Computed values

- LiCrRu2 (Fm-3m), (001) biaxial strain, ε_∥ = +1%, ε_⊥ = 0: DFT-PBE theoretical band gap 0.00 eV
- VSnSe4, 2D form: DFT-PBE net magnetic moment 0.15 μB per atom
- Ca2CoCrO5 (Cc): PBE+U lattice constant a 15.58 Å, lattice constant b 5.639 Å, lattice constant c 5.463 Å, β of the conventional cell 110.5 °
- ordered MgS0.5Se0.5 (P4/mmm), +1.5% uniaxial strain parallel to [110]: HSE06@PBE theoretical band gap 3.07 eV